Computed values

According to r2SCAN, Ti at the Σ11 (332)[1-10] symmetric tilt grain boundary of fcc Cu (substitutional at a Cu site 1.1 Å from the GB plane, one solute per 1.20 nm²) (remark: this method missed its lab check) has a solute binding energy relative to a substitutional site in bulk Cu, negative if bound of -0.19 eV.